Si(001)-(2×1) with all other surface sites capped by H, reaction Br* + H* → HBr(g) (recombinative desorption) at neighbouring atoms of two dimers in one row (Ge-Br and Ge-H), 2.36 nm² cell | RPBE//r²SCAN+rVV10 (remark: r2SCAN+rVV10 missed its lab check on barriers; no saddle was found) | activation energy barrier (E_a): 2.07 eV
OH-terminated amorphous SiO2 (4.1 OH nm⁻²), etch step (*O)3SiF + HF(g) + iPrOH(g) → (*O)2SiF2 + *OH + CH3(CH(CH3)(OH))(g) (HF breaking the Si-O back bond, with iPrOH as the proton's relay), at the Si that starts bonded to F at 1.58, O at 1.60, O at 1.61 and O at 1.63 Å, whose 1.61 Å bond breaks, 1.45 nm² cell | RPBE//r²SCAN+rVV10 (remark: r2SCAN+rVV10 missed its lab check on barriers; one patch of a glass that a learned potential made; one site of one small amorphous model; the reference surface relaxed to a lower form; the surface is metastable, as it has a lower form) | energy barrier from the adsorbed reactants to the transition state: 0.96 eV | transition-state energy minus the sum of the isolated reactant energies: 0.75 eV | E_a,rev (from adsorbed products): 2.23 eV
β-Si3N4(0001) with 6.0 NH2 and 6.0 NH per nm², etch step (*N)2SiF2 + Cl2(g) → (*N)SiClF2 + *NCl (Cl2 breaking the Si-N back bond; once the site has reacted with 1 HF; the site also has a dative bond to *NH2), 1.50 nm² cell | r²SCAN+rVV10 (remark: this method missed its lab check on barriers; a higher saddle may lie on the way; a lower path may exist) | intrinsic activation energy (relative to the adsorbed reactant): 1.46 eV | relative energy of the transition state, with the separated reactants as zero: 0.86 eV | energy barrier of the back reaction from an intermediate: 1.05 eV | overall activation energy, taken as the largest climb from any state to a later one: 1.46 eV
(111)-oriented silicon in which every top surface atom carries one H atom, etch step (*Si)GeHCl2 → *SiH + GeCl2(g) (GeCl2 leaving), 1.15 nm² cell | rev-vdW-DF2//r²SCAN+rVV10 (remark: r2SCAN+rVV10 missed its lab check on barriers) | activation energy barrier: 1.44 eV | E_a,rev (from adsorbed products): 1.13 eV
amorphous HfO2 surface with an OH density of 6.7 nm⁻², reaction [C6H5N]H* + Hf(NEtMe)4 → [C6H5N]Hf(NEtMe)3* + HNEtMe (Hf(NEtMe)4 = tetrakis(ethylmethylamido)hafnium) at a full inhibitor layer of aniline (bound by aniline + OH* → C6H6N* + H2O; 4.2 per nm²), less one molecule per cell,, 1.19 nm² cell | r²SCAN+rVV10 (remark: not checked against measurements; crowded by its periodic images; one patch of a glass that a learned potential made) | E_a from the adsorbed state: 1.12 eV